Sc-doped wurtzite GaN with Sc on 41.7% of cation sites, (0001)-oriented film at +1% biaxial strain, single Ga28Sc20N48 special quasirandom structure
functional: DFT-LDA
remark: the same calculation in r2SCAN+rVV10 missed its lab check
ε_xx^∞ (x ⊥ c): 6.30
ε∞ (E ∥ c): 6.55

surface reaction MoO2Cl2(ads) + BH2(ads) → MoO2Cl(ads) + BH2Cl(ads) on Mo(110)
functional: harmonic transition-state theory on rev-vdW-DF2
remark: this method missed its lab check on barriers; no saddle was found on the path
log10 of the forward rate constant in s⁻¹ at 200 °C, per site at unit coverages: 1.0
log10 of the forward rate constant in s⁻¹ at 300 °C, per site at unit coverages: 3.1
log10 of the forward rate constant in s⁻¹ at 400 °C, per site at unit coverages: 4.6
lg(k_rev/s⁻¹) at 300 °C, site-normalised, unit coverages: 8.6